Simulation summary

Formula, Symmetry, Functional, Remark, Result
Pnma Ca3SiO(100) on F-43m BeS(110), -, r2SCAN+rVV10, -, work of separation W_sep 0.559 J m-2; shortest distance across the interface 2.78 angstrom; interface dipole barrier -1.44 eV
IrSi(011) [Pnma] deposited on InSe(0001) [R3m], -, r2SCAN+rVV10, this method failed a lab check: work of separation, work of separation W_sep 0.472 J m-2
Mg5Ta3N8, No. 166, r²SCAN, -, heat of formation -1.30 eV atom⁻¹
YRh2Si2, No. 139, r²SCAN, -, magnetic moment per atom 0.00 μB/atom